First-principles data

According to r2SCAN+rVV10, a tetragonal BaTiO$_{3}$(001) film (space group P4mm) between two short-circuited SrO-terminated SrRuO$_{3}$(001) electrodes (17 cation planes thick, ending in TiO2, at -2.2% biaxial strain, cubic perovskite SrRuO3 strained to fit the film, abrupt single-domain model) (remark: not checked against measurements) has an out-of-plane strain in the film's middle (relative to the bulk at the same in-plane lattice) of -1.2 % and a mean out-of-plane polar cation-anion offset in the bulk of 0.20 Å.